First-principles data

At the r2SCAN ΔSCF on r2SCAN+rVV10 geometries level, an N atom (in C12H34HfN4; bonded to 2 C and Hf; one of 2 alike) of reacted Hf(NEtMe)4 (turned into C12H34HfN4 (with H2 from the slab, on O)) on α-cristobalite SiO2(101) surface with 4.9 single silanol groups per nm² (surface concentration Γ = 0.61 nm⁻²) (remark: its lab check passed, but had no case like this; other products may be lower) shows a core-level N 1s binding energy (from the vacuum level of the adsorbate-free surface, calibrated to one measured line) of 403.81 eV.